DFT results

formula, space group, case, method, remark, result
LiFeS2O8, C2/m, P = 6 GPa, PBEsol, -, longest distance from S to its first shell of neighbours 1.499 Å; change in volume -12.82 %
TlAuNP, R3m, P = 3 GPa, r2SCAN, -, density of states at the Fermi level 0.629 states/eV per atom; mean Fermi velocity 5.339 10⁵ m/s
Li2PdP2O7, Imma, -, HSE06@PBE, -, theoretical smallest direct gap 2.717 eV
ordered Mo0.5W0.5SSe, P-6m2, +0.75% equibiaxial strain in (0001), LDA, doubtful, electron effective mass 0.37 electron masses
RuCo3Si8, R-3m, uniaxial [1-100] strain of +2.4%, PBE, -, mean transverse strain -0.871 %
Al3BSb4, P-43m, uniaxial [001] strain of -3%, SevenNet-0 (machine-learned potential), -, volume 26.5 Å³ per atom
ordered AuIn1.5Al0.5, Cmmm, -, AM05, -, formation energy -0.21 eV per atom
hexagonal-diamond Ge, -, "under biaxial strain of +2.4% in the (0001) plane, other dimensions fixed", LDA, -, "energy relative to the unstrained cell 13.81 meV/atom; mean in-plane stress, positive in tension 4.010 GPa"
Fe2PtPdNi8, P2/m, +2% biaxial strain in the (001) plane, EAM (force field), -, "energy relative to the unstrained cell 8.418 meV/atom; mean in-plane stress, positive in tension 5.677 GPa"
ordered In0.5Ga0.5P, Cm, +1% equibiaxial strain in (001), PET-OMat-S (machine-learned potential), -, "energy relative to the unstrained cell 1.773 meV/atom; mean in-plane stress, positive in tension 1.187 GPa"
PtCu5, C2/m, -, SevenNet-0 (machine-learned potential), -, bulk modulus 152 GPa
CdGePCl, P3m1, -, PET-OMat-S (machine-learned potential), doubtful: it includes the strain energy of another functional's geometry, formation energy -0.05 eV per atom